First-principles data

Crystal & Case & Method & Remark & Absolute IR intensity A per cell (E-field perpendicular to the surface) [km/mol] \\
\hline
α-cristobalite SiO2(101) with 4.9 single silanols per nm² & band of the torsion of OH bonded to Si (mixed with the bend of OH bonded to Hf; one mode per cell) at the reacting site after the step O-Hf(C5H5)(NMe2)(OH)* + H2O → O-Hf(C5H5)(OH)2* + HNMe2 (earlier: HfCp(NMe2)3 binds at O-H and loses NMe2 as HNMe2, then H2O replaces the grafted group's NMe2 with OH, releasing HNMe2), 1.6 nm² cell & rev-vdW-DF2 & not checked against measurements; the product may have lower forms & 6.3 \\
otherwise clean Si(001)-2×1 & band of the bend of SnH bonded to three Si (2 modes per cell) at the reacting site before the step H* + H* → H2(g) (at the two atoms of one dimer (Si-H and Sn-H)), 2.4 nm² cell & rev-vdW-DF2 & not checked against measurements & 0.5 \\